## CsMg$_{2}$RhSb$_{3}$O$_{11}$(OH) (P$\bar{1}$)
r2SCAN results
net magnetization: 0.00 μB/atom

## LiTlCuInS$_{4}$ (I$\bar{4}$), neutral $\mathrm{V_{Cu}}$, copper-rich environment
r2SCAN results
formation enthalpy: 1.30 eV

## NaHf$_{6}$N$_{7}$ (P$\bar{3}$m1)
r2SCAN+rVV10 results
calculated E$_{gap}$: 0.00 eV

## Sr$_{53}$Sn$_{27}$ (F$\bar{4}$3m)
r2SCAN results
average formation energy E$_{f}$ for a vacancy set: 1.57 eV

## RbLiBa$_{2}$Th$_{4}$CO$_{3}$F$_{12}$ (Cmmm)
r2SCAN+rVV10 results
shear modulus G: 50 GPa
elastic modulus: 129 GPa

## VO$_{2}$F (Cc)
r2SCAN+rVV10 results
atomic volume: 11.6 Å³/atom

## MgGa$_{2}$SiAs$_{4}$ (I$\bar{4}$2m)
HSE06 results
atomic volume: 23.2 Å³/atom

## Cu$_{2}$Ti$_{5}$O$_{11}$ (P$\bar{1}$)
r2SCAN+U results
atomic volume: 12.9 Å³/atom

## Lu$_{3}$AlC$_{3}$ (Pnma)
r2SCANh results
net magnetization: 0.00 μB/atom

## Ag3InF6 (P-31c)
r2SCAN+rVV10 results
ΔE$_{f}$: -1.80 eV per atom

## Os$_{5}$B$_{6}$ (P6$_{3}$/mmc)
r2SCAN results
shear modulus G: 229 GPa
elastic modulus: 567 GPa

## In$_{2}$Se$_{2}$S (I4$_{1}$/amd)
HSE06 results
calculated E$_{gap}$: 1.44 eV

## K$_{4}$PbSnGe$_{2}$ (I$\bar{4}$)
r2SCAN+rVV10 results
bulk modulus K: 17 GPa

## SrCaZn2O4 (P21/m), (101) surface
the study of adsorption in HSE06 (starting from r2SCAN's structures) results
H adsorption energy (HSE06): 0.33 eV

## Ta$_{3}$Ru$_{8}$Sn$_{5}$ (Cm)
r2SCAN results
calculated density: 12.19 g/cc
formation energy with respect to competing phases: 14 meV per atom
cohesive energy E$_{c}$: 5.94 eV per atom
density of states at the Fermi energy: 0.25 per eV per atom

## Ba$_{8}$SiO$_{6}$ (I4/mmm)
HSE06 results
calculated minimum direct band gap: 0.49 eV

## Sc$_{6}$Ta$_{2}$C$_{7}$ (11$\bar{1}$) surface (C2/m)
r2SCAN results
specific surface energy: 1.35 J/m^2

## CsAl3Si2F18 (P3m1)
HSE06 results
calculated minimum direct band gap: 8.69 eV

## FeCo$_{3}$Ga$_{4}$ (111) surface (Im$\bar{3}$m)
r2SCAN results
specific surface energy: 1.90 J/m^2

## La$_{2}$GeTe (P4$_{2}$/mmc)
r2SCAN+rVV10 results
calculated E$_{gap}$: 0.00 eV

## Pd$_{12}$Cu$_{3}$Sb$_{4}$ (P6$_{3}$/m)
r2SCAN results
calculated density: 10.89 g/cc
formation energy with respect to competing phases: 67 meV per atom
cohesive energy E$_{c}$: 4.05 eV per atom
density of states at the Fermi energy: 0.43 per eV per atom

## Th2CH2 (P-3m1)
PBEsol results
shear modulus G: 52 GPa
elastic modulus: 136 GPa

## LaPt$_{3}$Ga$_{4}$ (P4/mmm)
r2SCAN results
ΔE$_{f}$: -0.89 eV per atom

## Ba$_{2}$Sc$_{2}$O$_{5}$ (P4/mbm)
r2SCAN results
bulk modulus K: 111 GPa